First-principles data

We ran DFT-HSE06 on a (110)-oriented InCu3BaS4 surface in Ama2, orthorhombic (outermost layer 3 S, subsurface CuS, from the bulk band edges) and found that its ionisation energy is 5.45 eV.
When Ba5V5O14 in C2/m is calculated with r2SCAN+U, the magnetization is 0.23 T.
We ran DFT-HSE06 on a Mg-for-Cu substitution (MgCu) in Al2CuAgTe4 in I-4, tetragonal and found that its (+/-) charge transition level above the VBM is 1.91 eV and its (+/-) charge transition level below the CBM is 0.21 eV.
We ran DFT-HSE06 on the Y–Y complex (YLa–YLa) in hexagonal lanthanum sesquioxide in P-3m1, trigonal and found that its (+/0) charge transition level above the VBM is 0.58 eV, its donor ionization energy (+/0) is 4.72 eV, its acceptor ionization energy (0/-) is 5.17 eV and its (0/-) charge transition level below the CBM is 0.14 eV.
When a (110)-oriented chalcopyrite AlInAs2 surface (outermost layer As, subsurface InAl) is calculated with r2SCAN+rVV10, the isotropic surface stress f (tensile positive) is 0.6 N/m.
When a (101)-oriented MnP-type palladium monogermanide surface in Pnma, orthorhombic (outermost layer Ge, subsurface Ge and 2 Pd) is calculated with DFT-r2SCAN, the E_surf is 1.20 J/m2.
We ran r2SCAN with HSE06 band edges on a vacant N site (VN) in Al3YN4 in Cm, monoclinic (site 2a at 0.57 0 0.27) (remark: further charges may be stable) and found that its acceptor ionization energy (0/-) is 3.34 eV and its (0/-) charge transition level below the CBM is 0.37 eV.
We ran PBE0 on the La–F complex (La(Hf)–F(i)) in monoclinic hafnium(IV) oxide (remark: F_i can rearrange into a lower defect) and found that its pair binding energy for La(Hf)^{-} + F(i)^{-} → (La(Hf)–F(i))^{2-} (> 0 is attractive) is 0.54 eV.
When a F-for-S substitution (FS) in kermesite (antimony oxysulfide) (site 2i at 0.49 0.21 0.81, in the growth that favours it most) is calculated with r2SCAN+rVV10 with HSE06 band edges, the E_f(q = +1, EF = E_VBM) is -0.94 eV and the E_f(q = -1, EF = E_VBM) is 2.52 eV.
When a (101)-oriented In3AgAs2Se2 surface in P-4m2, tetragonal (outermost layer As, subsurface In, As and In) is calculated with r2SCAN+rVV10, the workfunction is 5.77 eV.
We ran DFT-r2SCAN on the (100) surface of Ni7Si8 in P2/m (ending in Ni over Ni and Si and, on the other side, ending in Ni over Si) and found that its mean surface energy γ is 1.97 J/m2 and its mean direction-averaged surface stress (tensile positive) is 0.6 N/m.
We ran DFT-r2SCAN on a (001)-oriented VBa2N3 surface in Cmce, orthorhombic (outermost layer N, subsurface Ba, from the bulk band edges) and found that its electron affinity (EA) is 1.82 eV.
When an O-on-Cl antisite defect (OCl) in matlockite-type bismuth(III) oxychloride (in the growth that favours it most) is calculated with r2SCAN+rVV10 with HSE06 band edges, the E_f(q = +3, EF = E_VBM) is 0.11 eV, the E_f(q = +2, EF = E_VBM) is 0.32 eV, the E_f(q = +1, EF = E_VBM) is 0.98 eV, the E_f(q = 0, EF = E_VBM) is 1.77 eV and the E_f(q = -1, EF = E_VBM) is 2.84 eV.
When the (010) surface of CsTmCdTe3 in Cmcm (ending in half a plane of Cs over 2 Te, from the bulk band edges) is calculated with r2SCAN+rVV10 (remark: 4f levels left out), the ionisation energy is 2.75 eV.
When the random-alloy phase of (CoxRh1−x)2MnGe (x = 0.25) in Fm-3m, cubic is calculated with DFT-r2SCAN, the average Co–Mn bond length is 2.54 angstrom, the average Co–Ge bond length is 2.55 angstrom, the average Rh–Mn bond length is 2.60 angstrom and the average Rh–Ge bond length is 2.60 angstrom.
When LaNi2AsN in Cmcm is calculated with DFT-r2SCAN, the shortest Ni–N bond length is 1.96 angstrom, the shortest Ni–As bond length is 2.38 angstrom and the shortest La–N bond length is 2.57 angstrom.
We ran PBE0 on the Al–vacancy complex (AlGa–VGa) in beta-gallium sesquioxide (remark: Al_Ga–v_Ga(+1) can rearrange into a lower defect; Al_Ga–v_Ga can rearrange into a lower defect) and found that its (+/0) charge transition level above the VBM is 1.28 eV.
We ran r2SCAN with HSE06 band edges on a vacant Ba site (VBa) in MgSr2BaSi2O8 in P-3m1, trigonal (remark: further charges may be stable) and found that its ZPL position for electron capture by a center of charge -1 is 4.95 eV, its lattice relaxation energy for electron capture by the -1 charge state is 1.42 eV, its mean phonon energy Eph for capture of an electron by the -1 charge state is 69 meV, its lower bound on the HR factor for electron capture at charge -1 is 20.6, its classical barrier for nonradiative electron capture in the -1 charge state is 2.19 eV and its peak photon energy emitted if electron capture by the -1 charge state is radiative is 3.53 eV.
We ran r2SCAN with HSE06 band edges on a vacant Ir site (VIr) in IrSbTe in P213, cubic and found that its acceptor ionization energy (0/-) is 0.73 eV, its (0/-) charge transition level below the CBM is 0.53 eV, its (-/2-) charge transition level above the VBM is 0.83 eV and its (-/2-) charge transition level below the CBM is 0.43 eV.
When a (001)-oriented W3Ba2O10 surface in C2/m, monoclinic (outermost layer half a plane of O, subsurface WO2, from the bulk band edges) is calculated with DFT-HSE06, the ionisation energy is 4.65 eV.
We ran DFT-r2SCAN on a (0001)-oriented Mn6Ge2B surface in P-62m, hexagonal (outermost layer Mn3B, subsurface Mn3Ge2 and, on the other side, outermost layer Mn3Ge2, subsurface Mn3B) and found that its mean surface energy γ is 1.76 J/m2 and its mean direction-averaged surface stress (tensile positive) is 1.5 N/m.
We ran DFT-r2SCAN on a (100)-oriented Zn2O5S surface in C2/m, monoclinic (outermost layer 2 O, subsurface Zn) and found that its change in distance of the outermost O atoms from the slab midplane on relaxation is -0.04 angstrom.
We ran DFT-HSE06 on a (11-20)-oriented AlNiLa3S7 surface in P63, hexagonal (outermost layer La, subsurface La, from the bulk band edges) and found that its electron affinity (EA) is 1.73 eV.
We ran DFT-r2SCAN on a (010)-oriented ZnAgPS4 surface in Pna21, orthorhombic (outermost layer ZnS, subsurface S) and found that its E_surf is 0.42 J/m2.